TlCl (space group Pm-3m) | LDA | effective mass of electrons 0.18 m_0; vs measured: electron mass = 0.56 m_e (CsCl structure, polaron mass, R point)
Al2NAs (space group Pm) | PBEsol | density of electronic states g(E) within roughly 0.4 eV on either side of the Fermi level 0.081 states/eV per atom